First-principles data

We ran r²SCAN on orthorhombic CsBi₂F₇ [Cmmm] (at 5 GPa) and found that its maximum distance from Bi to its first-shell neighbors is 2.316 angstrom and its relative volume change is -7.817 %.

When orthorhombic La₃PAs₂ [Immm] is calculated with HSE06, the mean atomic volume is 28.9 Å3/atom.

When L21 NbRu₂Al (uniaxial [111] strain of +0.5%) is calculated with r²SCAN, the density of states N(E) averaged over approximately EF ± 0.2 eV is 0.045 states/eV per atom, the strain energy per atom is 0.371 meV per atom and the tension-positive uniaxial stress is 1.626 GPa.

We ran HSEsol on tetragonal PtMn [P4/mmm] and found that its density of states N(E) averaged over approximately EF ± 0.4 eV is 0.248 states/eV per atom and its largest single-site spin moment (m_max) is 4.348 μB. In the lab, it shows an ordered moment of 4.3 μB (tetragonal, for Mn, 290 K).

When tetragonal CaIrRuGe₂ [I-4m2] is calculated with HISS+SOC, the mean atomic volume is 17.7 Å3/atom.

We ran PBE0 on tetragonal Sc₂AlN₃ [I4/mmm] (at 4.5 GPa) and found that its calculated band gap is 1.99 eV.

When rhombohedral In₃Al₂As₃Sb₂ [R3m] (+3% biaxial (10-10) strain at constant perpendicular cell length) is calculated with MACE-MPA-0 (machine-learned potential) (remark: without LO-TO splitting), the highest optical phonon frequency at Γ is 300 1/cm.

We ran DD-RSH-CAM on tetragonal strontium molybdate (biaxially strained by +3% in the (100) plane) and found that its calculated smallest direct gap is 7.091 eV.

We ran PBEsol on stannite CZGS [I-42m] (biaxially strained by -1% in the (001) plane) and found that its strain energy per atom is 1.149 meV per atom and its ⟨σ∥⟩ (tension positive) is -1.022 GPa.

When monoclinic AuBO₂ [Cc] is calculated with MACE-MPA-0 (machine-learned potential), the mean atomic volume is 16.0 Å3/atom.

We ran HISS on rhombohedral CuInSi₂O₆ [R32] and found that its mean atomic volume is 8.6 Å3/atom.

We ran PBEsol on hexagonal CuSnAs [P6₃mc] and found that its compression modulus is 61 GPa.

We ran r²SCAN on TiZn2Si [P4/mmm] and found that its a-axis lattice constant is 3.758 angstrom, its length of lattice vector c is 3.971 angstrom, its calculated density is 6.121 g/cc, its mean nearest-neighbor separation is 2.657 angstrom, its shortest Si–neighbor distance in the first coordination shell is 2.657 angstrom and its maximum distance from Si to its first-shell neighbors is 2.734 angstrom.

When tetragonal ZnTl₂SnP₄ [I-42m] is calculated with HISS, the calculated band gap is 1.05 eV.

We ran r²SCAN on trigonal InAl₃P₄ [P3m1] (sheared by +4.5% between the [0001] and [1-100] axes) and found that its mean nearest-neighbor separation is 2.390 angstrom, its shortest In–neighbor distance in the first coordination shell is 2.481 angstrom and its maximum distance from In to its first-shell neighbors is 2.556 angstrom.

When tetragonal Ti₄Zr [I4/m] is calculated with r2SCAN+D3(BJ)+SOC, the density of states N(E) averaged over approximately EF ± 0.2 eV is 1.308 states/eV per atom.

We ran r²SCAN on Sc2YAlO6 [R-3] and found that its elastic modulus C33 is 243.6 GPa, its elastic modulus C44 is 62.06 GPa, its isotropic Poisson ratio (VRH) is 0.271, its longitudinal wave speed cL in a polycrystal is 8.060 km/s, its transverse sound velocity vt of the polycrystalline aggregate is 4.518 km/s and its ΘD (elastic) is 657.8 K.

When tetragonal Au₂Ag₂SnSb [I4mm] is calculated with HSE06, the mean atomic volume is 20.6 Å3/atom.

We ran HSE06 on tetragonal Cu₂MnSiSe₄ [I-42m] (biaxially strained by -0.8% in the (001) plane) and found that its largest single-site spin moment (m_max) is 4.550 μB, its strain energy per atom is 0.670 meV per atom and its ⟨σ∥⟩ (tension positive) is -0.631 GPa.

We ran PET-OMAD-S (machine-learned potential) on hexagonal RbY₂TlS₄ [P-6m2] and found that its modulus of rigidity (Hill average) is 26.38 GPa, its VRH Young's modulus is 66.65 GPa, its elastic modulus C11 is 83.00 GPa, its elastic modulus C12 is 29.42 GPa, its elastic modulus C13 is 28.10 GPa and its elastic modulus C33 is 85.01 GPa.

We ran PET-OMAD-S (machine-learned potential) on tetragonal VPd₂Cu [P4/mmm] and found that its formation energy is -0.21 eV/atom.

When tetragonal LaCuZnAl₂ [I-4m2] is calculated with HSE06, the softest optical mode frequency at q = 0 (negative if unstable) is 62.56 1/cm.

When tetragonal MgLaAl₂ [P4/mmm] is calculated with HSE06, the density of states N(E) averaged over approximately EF ± 0.2 eV is 0.301 states/eV per atom, the modulus of rigidity (Hill average) is 45.98 GPa, the VRH Young's modulus is 108.4 GPa, the elastic modulus C11 is 107.2 GPa, the elastic modulus C12 is 18.73 GPa and the elastic modulus C13 is 35.38 GPa.

We ran PBEsol+DMFT on trigonal RuPt₃Ni₂ [P3m1] and found that its largest screened d-shell local moment in the paramagnetic phase is 0.483 μB, its maximum equal-time d-shell moment is 1.623 μB and its m*/m_band is 1.841.